Task: estimate the r2SCAN+rVV10 result for the reaction O-H* + LaCp3 → O-La(C5H5)2* + CpH (LaCp3 = tris(cyclopentadienyl)lanthanum) on amorphous SiO2 with 4.1 OH/nm² (1.45 nm² cell) (remark: one patch of a glass that a learned potential made; the slab has a lower form).
Answer: length of the new La-O bond in the product 2.27 Å

Q: What does vdW-DF2 give for AlMe3 adsorbed on bare Cu(111) (coverage 1.14 per nm², intact) (remark: the same calculation in r2SCAN+rVV10 missed its lab check; counts from the monomer, though the vapour can be largely dimers)?
A: The ΔE_ads (negative means binding) is -0.45 eV.

Task: estimate the r2SCAN with HSE06 band edges result for substitutional O on the C site in boron carbide (B4C) in Cm, #8 (on the 2a site with 4 B neighbours at a mean 1.56 Å) (remark: the host's gap may be too narrow).
Answer: (2+/0) CTL above the VBM 0.55 eV and (2+/0) CTL below the CBM 3.24 eV

Q: What does PBEsol + Landauer transport give for O at the Σ7 (321) symmetric tilt boundary with a [-111] tilt axis in fcc rhodium (interstitial, 3.7 solute atoms per nm²) (remark: the same calculation in r2SCAN missed its lab check on pure metals' clean boundaries; the solute changed the boundary's structure; may not be converged)?
A: The ΔRA relative to the clean boundary is -0.067 fΩ m², the ASR (area-specific resistance) is 0.440 fΩ m², the mean electron reflection probability is 50.2 % and the Landauer conductance per unit cross-sectional area is 1.142 ×10¹⁵ S/m².

Q: What does scalar-relativistic Hartree-Fock give for an isolated pair of neutral He and O atoms (lowest electronic state found, relative to the separate atoms) (remark: not checked against measurements)?
A: The energy relative to the separated atoms at R = 0.05 Å is 3434.1 eV, the energy relative to the separated atoms at R = 0.07 Å is 2217.4 eV, the energy relative to the separated atoms at R = 0.1 Å is 1353.7 eV, the energy relative to the separated atoms at R = 0.125 Å is 972.9 eV, the energy relative to the separated atoms at R = 0.15 Å is 728.9 eV and the energy relative to the separated atoms at R = 0.2 Å is 438.3 eV.

Q: What does ωB97M-V//ωB97X-D3(BJ) give for gaseous AlH2(SH) (name: dihydrido(sulfanyl)aluminium) (remark: not checked against measurements)?
A: The IP_vert is 10.27 eV, the adiabatic ionization potential is 9.71 eV, the AEA is 0.32 eV and the vertical detachment energy (VDE) of the anion is 1.15 eV.

Task: estimate the HSE06 hybrid DFT result for substitutional Cu on the Ga site in zincblende gallium arsenide (in its lowest form at each charge).
Answer: hydrostatic strain-induced shift in formation energy for charge state q = -1 at ΔV/V = -1.5%, with EF at the valence band maximum -32 meV, hydrostatic strain-induced shift in formation energy for charge state q = -1 at ΔV/V = +1.5%, with EF at the valence band maximum 29 meV, ΔEf at -2% biaxial strain in the (001) plane, lowest-energy defect orientation, q = -1, EF = E_VBM -206 meV, ΔEf at +2% biaxial strain in the (001) plane, lowest-energy defect orientation, q = -1, EF = E_VBM -211 meV, formation enthalpy change of the defect in charge state -1 with uniaxial loading along [110] to -1% strain, preferred orientation, Fermi energy at the valence-band edge -119 meV and formation enthalpy change of the defect in charge state -1 with uniaxial loading along [110] to +1% strain, preferred orientation, Fermi energy at the valence-band edge -52 meV

Q: What does HSE06 on r2SCAN+rVV10 geometries give for 5L-MoS2 in the AbA/BaB/AcA/BaB/AbA stacking configuration (sites lettered from the bottom, anions in capitals) (remark: not checked against measurements)?
A: The theoretical band gap is 1.52 eV.

Task: estimate the r2SCAN on HSE06 geometries result for F on N's site next to a vacancy of Ga in wurtzite GaN in P63mc (charge +1, spin 1, about Cs symmetry, nucleus: Ga with 4 N at 1.93 to 1.94 Å, 1.93 Å from the atom with the most spin, mean of 2 alike) (remark: the ground state is unsure; the isotropic part lacks core polarization; in a test radical the isotropic part was over 25% off the all-electron value).
Answer: isotropic hf interaction constant a of ⁶⁹Ga -50.0 MHz and anisotropic part (A∥ − a_iso)/2 of the ⁶⁹Ga hyperfine interaction 1.92 MHz

Q: What does r2SCAN on r2SCAN+rVV10 geometries give for a surface Si atom (bonded to 3 Si, and to Si of the adsorbate; 1.5 Å below the adsorbate-free surface's top heavy atom) beside reacted Si2H6 (split into SiH3 (on Si) and H4OSi (with OH from the slab, with no bond to the surface)) on Si(100)-(2×1), with one OH and one H on each dimer, and every OH on the same side of the row (coverage 0.85 per nm²) (remark: other products may be lower)?
A: The net Bader charge of the silicon atom in the ground state is -0.05 e and the net Bader charge of the core-ionized silicon atom, core-hole charge included is -1.50 e.

Task: estimate the ωB97M-V/SMD//B3LYP-D4 result for the HF-aided breaking of the Si-Si bond by H2O under aqueous conditions in silicon modeled as the cluster SiH(SiH3)2-SiH3 (3 further explicit waters, etchant at 1 mol/L, direct path with no adduct) (remark: this method missed its lab check).
Answer: ΔG‡(25 °C, largest rise from reactants or any earlier minimum) 153.6 kJ/mol, log₁₀(k_TST/s⁻¹) per bond (25 °C, [etchant] = 1 M) -14.1 and Eyring log(k2/M⁻¹ s⁻¹) per bond at 25 °C and infinite dilution -14.1

Q: What does transition-state theory on rev-vdW-DF2//r2SCAN+rVV10 give for the reaction [C4H9S]* + Hf(NMe2)4 → NMe2* + [C4H9S]Hf(NMe2)3 (Hf(NMe2)4 = tetrakis(dimethylamido)hafnium) at a full inhibitor layer of butanethiol (bound by BuSH → C4H9S* + ½ H2; 6.1 per nm²), less one molecule per cell, on clean cobalt (0001) surface (1.47 nm² cell, gas at 10 Pa) (remark: not checked against measurements; an inhibitor lifts off the surface, over an unknown barrier; from a constrained structure, not a true saddle; the final products' energy is unknown; with estimated vibrations)?
A: The log10(net TOF / s⁻¹) at 150 °C, without competing reactions is -51.6, the log10(net TOF / s⁻¹) at 250 °C, without competing reactions is -42.8 and the log10(net TOF / s⁻¹) at 350 °C, without competing reactions is -36.7.

Task: estimate the r2SCAN + SOC + a Boltzmann size-effect model result for L12 PtCu3 (averaged over orientations, single crystal with fully diffuse surfaces) (remark: not checked against measurements; its bulk resistivity comes from a calculation that missed its lab check).
Answer: ρ(295 K) of a square wire, w = h = 5 nm 22.6 micro-ohm cm, ρ(295 K) of a square wire, w = h = 10 nm 13.5 micro-ohm cm, ρ(295 K) of a square wire, w = h = 20 nm 8.73 micro-ohm cm and ρ(295 K) of a square wire, w = h = 50 nm 5.84 micro-ohm cm

Task: estimate the ωB97X-D3(BJ) result for gaseous AlH(OiPr) (name: hydrido(isopropoxo)aluminium).
Answer: distance from the aluminum centre to a ligand hydrogen atom 1.604 Å, distance between the aluminum and oxygen atoms 1.692 Å and H–Al–O valence angle 114 degrees

Task: estimate the r2SCAN meta-GGA result for B trapped at a vacancy of Ta in tantalum nitride (TaN) in P-6m2, #187 (B next to 2 N).
Answer: QTAIM atomic charge q(B) 1.25 e and V_Bader(B) 5.1 Å³

Task: estimate the harmonic transition-state theory on rev-vdW-DF2 result for dissociation of adsorbed RuH2 into RuH* and H* on Al-terminated RuAl(100) (remark: this method missed its lab check on barriers).
Answer: log10 of the forward rate coefficient in s⁻¹ at 200 °C 2.7, log10 of the forward rate coefficient in s⁻¹ at 300 °C 4.7, log10 of the forward rate coefficient in s⁻¹ at 400 °C 6.1 and base-10 logarithm of the per-site reverse rate constant in s⁻¹ at 300 °C and unit coverages 10.8